Simulation summary

YAg5Sb (P4/mmm) was studied in PBEsol, where its cell volume per atom equals 21.0 Å^3/atom.
Within HSE06, In2Ga4PAs5 (Pmm2) is found to have a cell volume per atom of 24.2 Å^3/atom.
Within MACE-MPA-0 (machine-learned potential), Gd₃ScO (Pm-3m, no. 221) (+1.2% equibiaxial strain in (001)) (remark: not the ground state) is found to have a cell volume per atom of 24.1 Å^3/atom.
TiAu5 (Cmmm) (at 10 GPa) was studied in r2SCAN, where its cell volume per atom equals 16.4 Å^3/atom.
Mg₂TeO₅ (Cmcm, no. 63) was studied in PBEsol, where its cell volume per atom equals 12.3 Å^3/atom.
Within optB86b-vdW, RbAcS₂ (P6₃/mmc, no. 194) is found to have a cell volume per atom of 32.3 Å^3/atom.
Within r²SCAN+SOC, Zn₄GaGe (Pmmm, no. 47) is found to have a cell volume per atom of 15.8 Å^3/atom.
Within PET-MAD-S 1.6 (machine-learned potential), Nb₂GaAl₃ (R-3m, no. 166) is found to have a cell volume per atom of 15.5 Å^3/atom.
Within HSE12, SrMgPtGe₂ (I-4m2, no. 119) (+1.5% equibiaxial strain in (001)) is found to have a cell volume per atom of 20.8 Å^3/atom.
Ca3Cd2P4 (C2/m) was studied in r²SCAN+D3(BJ)-ATM, where its cell volume per atom equals 22.0 Å^3/atom.
PbHg₂ZnS₄ (I-42m, no. 121) was studied in PBEsol, where its cell volume per atom equals 25.4 Å^3/atom.
GeSi₃O₈ (P2/m, no. 10) was studied in rigid-ion Morse (force field), where its cell volume per atom equals 8.6 Å^3/atom.
Within PET-OMat-S+D3(BJ) (machine-learned potential), BeZn3S2Te2 (Amm2) is found to have a cell volume per atom of 22.0 Å^3/atom.
VRuPtAu (Pmmm) (-1.5% biaxial strain in the (100) plane) was studied in PBEsol, where its cell volume per atom equals 14.3 Å^3/atom.
TaNb₃N₄ (Cm, no. 8) was studied in PET-OMAD-S (machine-learned potential), where its cell volume per atom equals 10.7 Å^3/atom.
Hf₂MoC₃ (P-3m1, no. 164) was studied in PET-OMat-S (machine-learned potential), where its cell volume per atom equals 11.7 Å^3/atom.